Si$_{0.5}$Ge$_{0.5}$(100)-(2 × 1) with singly H-capped dimer atoms and 3.3 × 10¹⁴ cm⁻² of H replaced by Cl, recoil ejection of Cl from the surface, 5.075 eV primary knock-on atom Cl in the topmost position, 1 Cl–Si bond to the slab, directed along the normal toward vacuum, 1.22 nm² cell, 0 K, one simulation / r²SCAN molecular dynamics / magnetic moment within the Cl's atomic spheres (at 10.13 fs) 0.00 μB / magnetic moment within the Cl's atomic spheres (at 22.36 fs) 0.00 μB / magnetic moment within the Cl's atomic spheres (at 35.56 fs) 0.00 μB / magnetic moment within the Cl's atomic spheres (at 53.16 fs) 0.00 μB / magnetic moment within the Cl's atomic spheres (at 77.36 fs) 0.44 μB